crystal	symmetry	theory	density of states within about 0.2 eV of the Fermi energy [states/eV per atom]	spin polarization P close to the Fermi level [%]	maximum local spin moment [μ_B]
NbRhCo4	F-43m	TM	1.318	-66.85	1.551